Within SCAN+rVV10, TiSTe (P63mc) is found to have an electronic DOS in a window of about ±0.2 eV centered on the Fermi energy of 0.425 states/eV per atom.
Within PBEsol, KAgPo (P4/nmm, no. 129) is found to have a formation enthalpy of -0.45 eV atom⁻¹.
ScRhZn2 (I4/mmm, no. 139) (fixed ScRhCu2 cell) was studied in HSE06, where its electronic DOS in a window of about ±0.2 eV centered on the Fermi energy equals 0.207 states/eV per atom and its average v_F equals 9.597 10⁵ m/s.
Within rSCAN, HfZr3Ga4Sb4 (I4mm, no. 107) is found to have an electronic DOS in a window of about ±0.4 eV centered on the Fermi energy of 0.606 states/eV per atom.